crystal & symmetry & case & method & result \\
\hline
trigonal WNbCSn & P$\bar{3}$m1 & - & PBEsol+DMFT & calculated VBM–CBM gap 0.00 eV \\
orthorhombic Ta$_{6}$CN$_{5}$ & Amm2 & - & HSE06 hybrid DFT & density of states within about 0.4 eV of the Fermi energy 0.109 states/eV per atom \\
ScInN2 & R-3m & -0.75% biaxial strain in the (0001) plane & PET-OMAD-S (machine-learned potential) & volume per atom 11.7 Å3/atom \\
hexagonal Ni$_{3}$Ge & P6$_{3}$/mmc & under uniaxial strain of -1.2% in the [1$\bar{1}$00] direction & PET-OMat-S (machine-learned potential) & volume per atom 11.3 Å3/atom \\
tetragonal ordered In$_{0.25}$Ga$_{0.5}$Al$_{0.25}$Sb & I$\bar{4}$2m & - & r2SCAN+SOC & direction-averaged hole mass m$_{h}$ (harmonic mean) 0.054 m_e \\
Be2Cd2ZnHgS6 & Cm & +0.75% shear strain between [100] and [010] & DD-r2SCANH & calculated VBM–CBM gap 2.80 eV \\
orthorhombic RbKLiTiOF$_{5}$ & Imm2 & - & SevenNet-l3i5 (machine-learned potential) & bulk modulus K 41 GPa \\
chalcopyrite zinc tin diphosphide & I$\bar{4}$2d & - & DFT-LDA & volume per atom 21.6 Å3/atom \\
tetragonal Y$_{3}$AgZn$_{2}$ & P4/mmm & - & r2SCAN meta-GGA & a 3.577 angstrom; lattice parameter c 10.79 angstrom; theoretical density 6.080 g/cc; mean NN distance 3.093 angstrom \\
orthorhombic MoIr$_{5}$ & Cmmm & - & r2SCAN meta-GGA & lowest zone-center optical phonon frequency (negative if imaginary) 96.30 cm⁻¹ \\
triclinic ZnIn$_{3}$PTe$_{2}$Se$_{2}$ & P1 & - & DSH & calculated VBM–CBM gap 1.81 eV \\
ZrPt3S3Se5 & Pm & - & r2SCAN+D3(BJ) & volume per atom 21.7 Å3/atom \\